Crystal	Space group	System	Functional	Remark	Result
MgAl₅	P6̄2m	-	HSE06	doubtful	D(E) averaged from about 0.2 eV below to about 0.2 eV above EF 0.392 states/eV per atom
ScAu₄	I4/m	+2.4% uniaxial strain along [110]	r2SCAN	-	D(E) averaged from about 0.2 eV below to about 0.2 eV above EF 0.276 states/eV per atom; strain energy 2.962 meV/atom; uniaxial normal stress (compression negative) 2.250 GPa